First-principles data

## LaMg<sub>2</sub>Si<sub>2</sub> in #123
DFT-r2SCAN results
net magnetization: 0.00 Bohr magnetons per atom

## SrNi<sub>3</sub>Ge<sub>2</sub> in #194
DFT-r2SCAN results
calculated density: 6.83 g/cc
energy relative to competing phases: 4 meV/atom
cohesive energy of the solid: 4.37 eV/atom
DOS at E<sub>F</sub>: 0.43 per eV per atom

## Co<sub>3</sub>Ga<sub>4</sub>(PO<sub>4</sub>)<sub>6</sub> in #2
r2SCAN+U results
bulk modulus K: 126 GPa

## Y<sub>3</sub>Ir<sub>3</sub>Al in #63
DFT-r2SCAN results
heat of formation: -0.96 eV/atom

## Ba<sub>5</sub>In<sub>2</sub>Sb<sub>6</sub> in #55
r2SCAN+rVV10 results
calculated density: 5.53 g/cc
energy relative to competing phases: -13 meV/atom
cohesive energy of the solid: 3.61 eV/atom
observed: density = 5.59 g/cm³ (orthorhombic, calculated from lattice parameters)

## CoAl2 in Fm-3m, (110) surface, no spin
DFT-r2SCAN results
WF: 4.49 eV

## HfGeTe<sub>3</sub> in #62, (103) surface
DFT-r2SCAN results
surface energy: 0.06 J m⁻²

## C<sub>6</sub>H<sub>6</sub>ON<sub>2</sub>S<sub>2</sub> in #14
DFT-HSE06 results
calculated lowest direct bandgap: 3.14 eV

## MnCu<sub>5</sub> in #12
DFT-r2SCAN results
calculated density: 8.61 g/cc
energy relative to competing phases: 26 meV/atom
cohesive energy of the solid: 3.79 eV/atom
DOS at E<sub>F</sub>: 0.35 per eV per atom

## KInTe<sub>2</sub> in #140
DFT-HSE06 results
calculated lowest direct bandgap: 2.07 eV
calculated band gap including spin-orbit coupling: 1.64 eV
calculated density: 4.79 g/cc
energy relative to competing phases: -64 meV/atom

## Am<sub>2</sub>CoAl<sub>4</sub>Ge<sub>2</sub> in #139
DFT-r2SCAN results
bulk modulus K: 83 GPa

## ordered Sb<sub>2</sub>Se<sub>2.625</sub>S<sub>0.375</sub> in #2
r2SCAN+rVV10 results
calculated energy band gap: 1.16 eV